First-principles data

r2SCAN gives Zn₃Au₂NiSc₃ (space group P-62m, hexagonal) an asymmetry parameter η of the Sc EFG tensor of 0.02, an Au-site Vzz of 13.4 ×10²¹ V/m² and an asymmetry parameter η of the Au EFG tensor of 0.00.
r2SCAN+rVV10 gives AuCdRbSe₂ (space group Cmme, orthorhombic) an asymmetry parameter η of the Rb EFG tensor of 0.05.
r2SCAN gives Au₂NiSr₈ (space group C2/m, monoclinic) an asymmetry parameter η of the Ni EFG tensor of 0.37, an Au-site Vzz of -10.9 ×10²¹ V/m² and an asymmetry parameter η of the Au EFG tensor of 0.35.
r2SCAN gives Au₆Ca₂GeSi (space group Pmmn, orthorhombic) an asymmetry parameter η of the Si EFG tensor of 0.47.
r2SCAN predicts that Pt₃Ni₈W (space group Pm, monoclinic) has an asymmetry parameter η of the W EFG tensor of 0.33.
r2SCAN predicts that Cu₃Pt₃Rh₂ (space group Immm, orthorhombic) has an asymmetry parameter η of the Rh EFG tensor of 0.39.
r2SCAN predicts that IrRhNi₂ (space group Pmm2, orthorhombic) has an asymmetry parameter η of the Rh EFG tensor of 0.58, an Ir-site Vzz of 6.03 ×10²¹ V/m², an asymmetry parameter η of the Ir EFG tensor of 0.66, a modulus of the iridium nuclear quadrupole coupling e²Qq/h of 119 MHz and a highest Ir NQR frequency of 63.7 MHz.
r2SCAN gives Zn₂Au₈Si (space group Immm, orthorhombic) an asymmetry parameter η of the Si EFG tensor of 0.20.
r2SCAN predicts that Hf4IrBi2 (space group I4/mcm) has an asymmetry parameter η of the Hf EFG tensor of 0.02, an Ir-site Vzz of -1.54 ×10²¹ V/m² and an asymmetry parameter η of the Ir EFG tensor of 0.00.
r2SCAN predicts that SnAuGd (space group P6₃mc, hexagonal) has an asymmetry parameter η of the Gd EFG tensor of 0.05, an Au-site Vzz of 4.43 ×10²¹ V/m² and an asymmetry parameter η of the Au EFG tensor of 0.00.
r2SCAN predicts that Pt₃Sr₄Ge (space group Pmm2, orthorhombic) has an asymmetry parameter η of the Ge EFG tensor of 0.63 and a highest Ge NQR frequency of 1.71 MHz.
r2SCAN gives IrNiW₂ (space group Pmmm, orthorhombic) an asymmetry parameter η of the W EFG tensor of 0.50.
r2SCAN+rVV10 predicts that C₁₉H₁₀AuClF₄NPS (space group P-1, triclinic) has an asymmetry parameter η of the N EFG tensor of 0.09, an Au-site Vzz of -61.9 ×10²¹ V/m² and an asymmetry parameter η of the Au EFG tensor of 0.06.
r2SCAN gives Al₅PtRhLa (space group Imm2, orthorhombic) an asymmetry parameter η of the Rh EFG tensor of 0.14.
r2SCAN gives Pd2Pt2Cu3 (space group C2/m) an asymmetry parameter η of the Pd EFG tensor of 0.05, a Pt-site Vzz of 0.94 ×10²¹ V/m² and an asymmetry parameter η of the Pt EFG tensor of 0.97.
r2SCAN+rVV10 predicts that PtPdBaSb₂ (space group I4/mmm, tetragonal) has an asymmetry parameter η of the Pd EFG tensor of 0.25.